Simulation summary

compound	case	theory	remark	length of the N atom's shortest bond, to Ta [Å]	Bader charge of the N atom [e]
N interstitial in a stack of amorphous Al₂O₃ between two TaN(001) electrodes with 4.8 more O per nm²	site: outer electrode plane at interface 1, sheet concentration: 8.0×10¹³/cm²	r²SCAN	one site in one model	1.88	-1.47